## SrNiSi2 (R3m), (11-20) surface, 7.8 Å film
mBEEF results
work function Φ: 3.43 eV